DFT results

## oxygen vacancy (V_O) in the vicinity of the Al2O3/GaN(0001) interface, GaN(000-1)/a-Al2O3, N face, interface 2, 3.8 Å into a-Al2O3, site coordinated by 4 Al
DFT-r2SCAN results
remark: one site in one model; one charge is only metastable; the glass itself may hold the carrier; not converged with the cell's size; a lower structure may be missing; the same calculation in HSE06 missed its lab check
transition level above valence band of GaN (+2/+1): 2.97 eV
transition level above valence band of GaN (+2/0): 2.79 eV

## V_O near the interfaces of SiO2 on polar-terminated GaN, amorphous SiO2 on GaN(0001) (Ga face), interface no. 1, 1.2 Å from the interface into the SiO2, nearest neighbours 1 Ga + 1 Si
DFT-r2SCAN results
remark: one site in one model; the same calculation in HSE06 missed its lab check
transition level above valence band of GaN (+2/0): 1.67 eV

## interstitial H near the interface of pseudomorphic Al0.25Ga0.75N on GaN(0001), 2.7 Å into the GaN from interface 1, the Ga face, (0001), of GaN against Al0.25Ga0.75N, bonded to 1 N at charge +1, bonded to 3 Ga at charge -1
HISS results
remark: one site in one model; one charge is only metastable; its depth differs with its charge; the same calculation in HSE06 missed its lab check
transition level above valence band of GaN (+1/0): 4.30 eV

## V_N near the interfaces of Si3N4 on polar-terminated GaN, GaN(000-1)/a-Si3N4, N face, interface 2, 5.3 Å into a-Si3N4, site coordinated by 3 Si
DFT-HSE06 results
remark: one site in one model; includes a wider rearrangement of the stack; the defect moves or rebonds away from this site; this method missed its lab check
transition level above valence band of GaN (+1/0): 2.15 eV
transition level below conduction band of GaN (+1/0): 1.06 eV
transition level above valence band of amorphous Si3N4 (+1/0): 1.71 eV
transition level below conduction band of amorphous Si3N4 (+1/0): 2.73 eV